Computed values

BiCuS2 [Pnma] by r2SCAN+rVV10 -> ΔH$_f$ -0.4 eV per atom [experiment: formation enthalpy -138.2 kJ/mol (298 K, EMF)]
Heusler LiNi$_2$Ge by r2SCAN meta-GGA -> ΔH$_f$ -0.3 eV per atom
XeNO$_3$F [P2$_1$/c, No. 14] by r2SCAN+rVV10 -> ΔH$_f$ -0.2 eV per atom
BaAl2Si2O8 [C2/c] by r2SCAN meta-GGA -> ΔH$_f$ -3.3 eV per atom [experiment: BaAl2Si2O8 (phase not stated): formation enthalpy -3.3661 eV/atom (298 K)]
Ca$_{12}$Be$_{17}$O$_{29}$ [F-43m, No. 216] by r2SCAN meta-GGA -> ΔH$_f$ -3.1 eV per atom
Ti$_6$CN$_2$ [C2/m, No. 12] by r2SCAN meta-GGA -> ΔH$_f$ -1.2 eV per atom
LiScZn$_{17}$ [R3m, No. 160] by r2SCAN+rVV10 -> ΔH$_f$ -0.1 eV per atom
LuAl(BO3)2 [R-3] by HSE06 hybrid DFT -> ΔH$_f$ -3.0 eV per atom
CaGaAlSe$_4$ [P4/nbm, No. 125] by r2SCAN meta-GGA -> ΔH$_f$ -1.3 eV per atom
CuPS [Pnma, No. 62] by r2SCANh -> ΔH$_f$ -0.3 eV per atom
Mg$_8$Hg$_8$Cd$_{16}$Se$_{31}$S [Cm, No. 8] by HSEsol -> ΔH$_f$ -0.8 eV per atom
Fe$_5$Ni$_7$ [C2/m, No. 12] by r2SCAN+rVV10 -> ΔH$_f$ -0.1 eV per atom
Y$_3$Zn$_3$Al$_2$ [Cmcm, No. 63] by r2SCAN meta-GGA -> ΔH$_f$ -0.5 eV per atom
Sr2Ca2As2O [I4/mmm] by r2SCAN+rVV10 -> ΔH$_f$ -2.0 eV per atom
Ca2ScO3 [Immm] by r2SCAN meta-GGA -> ΔH$_f$ -3.1 eV per atom
orthorhombic La$_2$CoO$_4$ [Cmce, No. 64] by r2SCAN+U -> ΔH$_f$ -3.0 eV per atom